rev-vdW-DF2 predicts that monoclinic Mo4STe7 in #8 (under biaxial strain of -1% in the (001) plane) has an atomic volume of 24.1 Å3/atom.

GGA-PBEsol gives rhombohedral NiCdTi2O6 in #146 (remark: doubtful) an effective mass of electrons of 4.69 mₑ.

GGA-PBE gives rhombohedral NaBiS2 in #166 an atomic volume of 24.5 Å3/atom.

GGA-PBE gives trigonal Nb2C in #164 (remark: without LO-TO splitting) a top zone-centre optical mode of 605 1/cm.

GGA-PBE gives rhombohedral CoNi3Si8 in #166 (under biaxial strain of +0.5% in the (0001) plane) a density of states N(E) averaged over approximately EF ± 0.4 eV of 0.235 states/eV per atom, a ΔE vs. the undeformed cell of 0.542 meV atom⁻¹ and a mean in-plane stress (negative in compression) of 1.452 GPa.

GGA-PBEsol gives orthorhombic CoNi2Si6 in #71 (+2% [010] uniaxial strain) an atomic volume of 12.8 Å3/atom.

PET-OMat-S+D3(BJ) (machine-learned potential) predicts that cubic Ba2ZrTiO6 in #225 (under uniaxial strain of +1.5% in the [110] direction, other dimensions fixed) has a min. optical phonon freq. at Γ (imag. as negative) of 30.22 1/cm.

PBE+D3(BJ) predicts that NbWS3Se in P3m1 has a lattice constant a of 3.250 Å, a c-axis lattice parameter of 12.19 Å, a ρ of 6.729 g/cm³, an average distance from each atom to its closest neighbor of 2.456 Å, a shortest S–neighbor distance in the first coordination shell of 2.428 Å and a maximum distance from S to its first-shell neighbors of 2.438 Å.

RPBE gives ST12 Si a theoretical bandgap of 1.14 eV. Experiment gives Si (phase not stated) a band gap of 1.1 eV (indirect, bulk).

rSCAN gives Pt2GeSi in P4/mmm (at 8 GPa) an atomic volume of 14.7 Å3/atom.

r²SCAN predicts that tetragonal LiBiZr2O6 in #123 has an enthalpy of formation of -2.62 eV per atom.

GGA-PBEsol gives ZrTiN2O in Cm (at 10 GPa) an atomic volume of 10.4 Å3/atom.

GGA-PBEsol predicts that orthorhombic TaAl3 in #44 has a density of states N(E) averaged over approximately EF ± 0.2 eV of 0.383 states/eV per atom and an average electron speed at the Fermi level of 6.613 10⁵ m/s.

PET-OMAD-S (machine-learned potential) gives tetragonal Sr6CN2Te in #123 (remark: without LO-TO splitting) a top zone-centre optical mode of 482 1/cm.

GGA-PBEsol gives trigonal MgZn2S3 in #156 a theoretical bandgap of 2.23 eV.

SevenNet-0 (machine-learned potential) gives tetragonal EuSrSe2 in #123 an enthalpy of formation of -2.07 eV per atom.